Computed values

1. tetragonal ordered Mg0.5Zn0.5O (I41/amd), temperature: 300, bands: hse06, carriers: holes, doping: 19: AMSET (r2SCAN's bands fitted to HSE06's, with spin-orbit coupling) p-type Seebeck coefficient S (10¹⁹ cm⁻³, 300 K, AMSET) 424 μV/K, p-type PF_max (AMSET, 300 K) 44.8 μW/(cm K²), p-type zT_max at 300 K for an assumed κ_lat 1.01